Computed values

Q: What does MACE-MPA-0 (machine-learned potential) give for tetragonal strontium silver zinc silicide (SrAgZnSi2) in #119?
A: The lowest optical phonon at the zone centre (negative if imaginary) is 61.51 cm⁻¹.

Q: What does MACE-MPA-0+D3(BJ) (machine-learned potential) give for rhombohedral Li2SeI6 in #148?
A: The lowest optical phonon at the zone centre (negative if imaginary) is 54.78 cm⁻¹.